Simulation summary

DFT (r2SCAN) gives interstitial Br in D022 TiAl3 in I4/mmm a volume change on inserting one Br atom of 30.1 Å³ and a change in the cell's net magnetic moment due to a single bromine interstitial of 0.00 μB.